Calculated properties

LDA run on Ti2VSi3 (Amm2), +1.6% biaxial strain in the (100) plane finished: computed band gap = 0.00 eV
HSE06 run on tantalum oxide Ta2O5 (C2/m) (remark: doubtful: a label or description may not fit the structure that was computed) finished: computed band gap = 4.65 eV; vs lab value: Ta2O5 (phase not stated): band gap = 4.0 eV
HSE06 run on Ba10MgCd (I4/mmm) finished: computed band gap = 0.00 eV
HSE06 run on In2Al3As3P2 (Imm2) finished: computed band gap = 1.91 eV
HSE06+D3(BJ) run on Mo3SnS7Te (P3m1), uniaxial strain ε = +1% along [1-100] finished: computed band gap = 0.00 eV
HSE06 run on Hf3N4 (R-3m) finished: computed band gap = 2.00 eV; vs lab value: Hf3N4 (cubic (c-Hf3N4), I-43d): band gap = 1.8 eV
r²SCAN+D3(BJ) run on In2GaAs2Sb (P1) finished: computed band gap = 0.00 eV
r2SCAN run on wurtsalt ZnZrN2 (P3m1), +3% biaxial strain in the (0001) plane finished: computed band gap = 2.50 eV
LDA run on SnSi4C (Cm) finished: computed band gap = 0.00 eV
HSE06+D3 run on SrOCl (C2/m), cell parameters taken from CaOCl finished: computed band gap = 5.16 eV
HSE06 run on Ni-Sn-In compound Ni2SnIn (P4/mmm) finished: computed band gap = 0.00 eV
HSEsol run on WGe5C6 (C222), at 6 GPa finished: computed band gap = 0.00 eV